Computed values

Fe (iron) (Im-3m), Ta on Fe's site at the 1/2⟨111⟩ edge dislocation, slip vector 1/2⟨111⟩ on (110), line sense along ⟨112⟩, one defect per 7.0 Å of dislocation length by RPBE (remark: functionals differ widely in iron) → m_Hirshfeld(Ta) at the dislocation core 0.69 Bohr magnetons
Ta on free-standing pristine 1L 1H-WSe2 under +4% biaxial strain (tensile), saddle-point geometry for through-sheet diffusion by r2SCAN+rVV10 (remark: the spin state depends on the k-mesh) → m_Hirshfeld(Ta) 3.33 Bohr magnetons, N↑ − N↓ 5 Bohr magnetons